First-principles data

According to PET-MAD-S 1.6 (machine-learned potential), Hf2ZrVN4 [Pmm2] has a lowest zone-centre optic mode frequency (negative when imaginary) of 136.0 1/cm.
At the PBEsol level, orthorhombic Al$_3$RhCo$_2$ [Cmmm, no. 65] shows a lowest zone-centre optic mode frequency (negative when imaginary) of 148.3 1/cm.